Calculated properties

L12 TiPd$_3$ in Pm-3m, Nb at the Ti position (Nb$_\text{Ti}$), 1/8 substitution; TM (remark: doubtful: it includes the strain energy of another functional's geometry); energy of substitution 1.34 eV
BaMgAu$_2$Ga(100) slab in I-4m2, 8.9 Å thick; r2SCAN+SOC; work function φ 3.18 eV
orthorhombic CuGeO$_3$, Li at the Ge position (Li$_\text{Ge}$), 1/6 substitution; rVV10 (remark: not the ground state; doubtful: the moment doesn't fit the electron count, so bands are partly filled on this k-mesh); net spin magnetization integrated over the cell 5.151 μB; largest local magnetic moment (spin contribution) 0.578 μB
Pd$_3$CuAu$_4$ in Cmmm; r²SCAN; mean interatomic distance between gold and its 12 nearest neighbouring atoms 2.820 Å
Mg$_2$HfO$_4$ in Fd-3m, neutral missing Mg atom (v$_\text{Mg}$), 28-atom supercell, elemental reference states; LAK (remark: doubtful: it includes the strain energy of another functional's geometry); formation energy 9.85 eV
YInI$_6$ in C2, sheet, layer number N = 1; MS1 (remark: doubtful: it includes the strain energy of another functional's geometry); enthalpy of formation -1.11 eV atom⁻¹
AuAg(100) slab in Pmma, 11.9 Å thick; PBEsol; calculated E$_{gap}$ 0.00 eV
LiCaBi(100) slab in Pnma, 11.5 Å thick; r²SCAN; specific surface energy 0.87 J/m²
WMnPd$_{14}$ in P4/mmm, neutral antisite W on the Pd sublattice (W$_\text{Pd}$) (site 4 of 5), supercell of 32 atoms; r2SCAN+rVV10; near-Fermi-level density of states (DOS, window half-width ≈ 0.4 eV) 0.819 states/eV per atom; degree of spin polarisation around E$_F$ -0.71 %; net spin magnetization integrated over the cell 7.97 μB; largest local magnetic moment (spin contribution) 4.107 μB
MnNi$_3$Se$_4$ in P-43m; HSE06; calculated E$_{gap}$ 0.00 eV
graphite (C) in P63/mmc, Co substituting for C (site 1 of 2), 6.25% Co; r2SCAN+rVV10; optical reflectance for 589 nm light 19.97 %; refractive index at 589 nm 1.607; extinction coefficient κ (λ = 589 nm) 1.111; refractive index at 193 nm 0.835; extinction coefficient κ (λ = 193 nm) 1.010
BaZrO3 in Imma, Ta substituting for Zr, 1 in 8; LDA (remark: doubtful: it includes the strain energy of another functional's geometry); energy of substitution 1.83 eV
Fe$_2$PdAl$_2$B$_2$(100) slab in Cmmm, 5.8 Å thick; PBEsol; near-Fermi-level density of states (DOS, window half-width ≈ 0.2 eV) 0.632 states/eV per atom; degree of spin polarisation around E$_F$ -14.62 %; largest local magnetic moment (spin contribution) 1.012 μB
Li$_2$MnTeO$_6$(100) slab in C2, 9.5 Å thick; SevenNet-0+D3(BJ) (machine-learned potential); specific surface energy 1.26 J/m²
FeRh$_2$Co in I-4m2, neutral missing Co atom (v$_\text{Co}$), 32-atom supercell, elemental reference states; PBEsol; formation energy 1.77 eV
TiTa$_3$Nb$_2$C$_3$ in P3m1, Mo at the Ta position (Mo$_\text{Ta}$) (site 1 of 3), 1/12 substitution; r²SCAN; near-Fermi-level density of states (DOS, window half-width ≈ 0.4 eV) 0.436 states/eV per atom